[r2SCAN+rVV10, for its lowest face] MnNb2O6 (Pbcn): surface energy = 1.17 J/m^2, ionization potential of the surface = 5.72 eV
[r2SCAN, for its lowest face] Al2NiSc (Cmcm): surface energy = 1.64 J/m^2, Φ = 3.20 eV